Simulation summary

| Crystal | Space group | System | measured | Theory | Remark | Result |
|---|---|---|---|---|---|---|
| NbSi | Cmmm | - | - | optB88-vdW | - | electronic DOS in a window of about ±0.4 eV centered on the Fermi energy 0.535 states/eV per atom |
| rhombohedral barium strontium copper arsenide Ba2SrCu3As3 | R32 | - | - | r²SCAN | - | electronic DOS in a window of about ±0.4 eV centered on the Fermi energy 0.221 states/eV per atom |
| hexagonal As3Se3O | P6_3/m | - | - | PBEsol | doubtful | electronic DOS in a window of about ±0.4 eV centered on the Fermi energy 0.246 states/eV per atom |
| monoclinic Mg2Ge3ZnS6 | P2/m | on the lattice of Mg2Cd3ZnS6 | - | r2SCAN+D3(BJ) | - | electronic DOS in a window of about ±0.4 eV centered on the Fermi energy 0.034 states/eV per atom |
| Sn5S2Se4Te4 | P3m1 | - | - | LDA | - | electronic DOS in a window of about ±0.4 eV centered on the Fermi energy 0.380 states/eV per atom |
| cubic La2SbSe | Fd-3m | -1.2% biaxial strain in the (001) plane | - | OFR2 | doubtful: differences from other cells or methods may come from unequal k-meshes, smearings or other settings | electronic DOS in a window of about ±0.4 eV centered on the Fermi energy 0.464 states/eV per atom |
| monoclinic ruthenium indium sulfide RuInS4 | P2_1/c | - | - | LDA | - | electronic DOS in a window of about ±0.4 eV centered on the Fermi energy 0.477 states/eV per atom |
| FeSnPb | Ima2 | spins alternating (110) planes | - | HISS | doubtful: this method may have relaxed the cell to another structure than the given one | electronic DOS in a window of about ±0.4 eV centered on the Fermi energy 0.414 states/eV per atom; maximum spin magnetic moment on a single atom 3.004 μ_B; energy difference E − E(FM start) 149.6 meV per Fe atom |
| trigonal actinium ruthenium cobalt oxide AcRuCoO6 | P-31c | - | - | optPBE-vdW | - | electronic DOS in a window of about ±0.4 eV centered on the Fermi energy 0.501 states/eV per atom; spin polarization near E_F 33.76 %; maximum spin magnetic moment on a single atom 1.318 μ_B |
| orthorhombic ordered InGaSn0.5Ge0.5Se3 | Amm2 | - | - | HSE06 | - | electronic DOS in a window of about ±0.4 eV centered on the Fermi energy 0.303 states/eV per atom |
| Fe4Ge | I4/m | spins parallel | - | r²SCAN | - | electronic DOS in a window of about ±0.4 eV centered on the Fermi energy 0.596 states/eV per atom; spin polarization near E_F -37.57 %; maximum spin magnetic moment on a single atom 2.705 μ_B |
| hexagonal intermetallic Mg2Ga | P-62c | - | - | r²SCAN | - | electronic DOS in a window of about ±0.4 eV centered on the Fermi energy 0.312 states/eV per atom |
| IrGe4 | P3121 | - | - | HSE06 | - | electronic DOS in a window of about ±0.4 eV centered on the Fermi energy 0.161 states/eV per atom |
| monoclinic Sn3Bi2Se3Te3 | C2/m | +3% biaxial strain in the (010) plane | - | PBEsol | - | electronic DOS in a window of about ±0.4 eV centered on the Fermi energy 0.320 states/eV per atom; energy relative to the unstrained structure 17.20 meV/atom; half-trace of the in-plane stress tensor (compression negative) 2.876 GPa |
| orthorhombic Ti2RhNiAg2Al2 | F222 | - | - | rev-vdW-DF2 | - | electronic DOS in a window of about ±0.4 eV centered on the Fermi energy 0.724 states/eV per atom |
| cubic copper iron selenide CuFe5Se8 | F-43m | - | - | PBEsol+SOC | doubtful | electronic DOS in a window of about ±0.4 eV centered on the Fermi energy 0.727 states/eV per atom; maximum spin magnetic moment on a single atom 1.029 μ_B; largest absolute orbital contribution to an atom's magnetic moment 0.042 μ_B |
| rhombohedral intermetallic ScTi3Co8 | R3m | - | - | PBEsol | - | electronic DOS in a window of about ±0.4 eV centered on the Fermi energy 1.332 states/eV per atom |
| AgCu3Se2 | C2/m | - | - | N12 | - | electronic DOS in a window of about ±0.4 eV centered on the Fermi energy 0.116 states/eV per atom |
| orthorhombic intermetallic La2PdGa3 | Fmmm | - | - | r²SCAN | - | electronic DOS in a window of about ±0.4 eV centered on the Fermi energy 0.699 states/eV per atom |
| L12 FePd3 | Pm-3m | spins ferromagnetic | FePd3 (Cu3Au type, Pm-3m): ordered moment 2.7 μB (for Fe) | LDA | - | electronic DOS in a window of about ±0.4 eV centered on the Fermi energy 1.129 states/eV per atom; spin polarization near E_F -51.51 %; maximum spin magnetic moment on a single atom 3.235 μ_B |
| hexagonal intermetallic NbCo2 | P6_3/mmc | -0.8% biaxial strain in the (0001) plane | - | PBEsol | - | electronic DOS in a window of about ±0.4 eV centered on the Fermi energy 1.478 states/eV per atom; spin polarization near E_F -3.67 %; maximum spin magnetic moment on a single atom 0.247 μ_B; energy relative to the unstrained structure 2.271 meV/atom; half-trace of the in-plane stress tensor (compression negative) -3.406 GPa |
| Fe2Cr3Se8 | R3m | - | - | LDA+U | - | electronic DOS in a window of about ±0.4 eV centered on the Fermi energy 0.277 states/eV per atom; spin polarization near E_F 37.12 %; maximum spin magnetic moment on a single atom 3.529 μ_B |
| tetragonal ordered ScRh2Sn0.5Ge0.5 | P4/nmm | - | - | LDA | doubtful | electronic DOS in a window of about ±0.4 eV centered on the Fermi energy 0.349 states/eV per atom |
| monoclinic ordered Hf0.25Ti0.75Se2 | C2/m | - | - | rev-vdW-DF2 | doubtful: the average over energy may be far from the value at the Fermi level itself, and can even change the other way | electronic DOS in a window of about ±0.4 eV centered on the Fermi energy 0.287 states/eV per atom |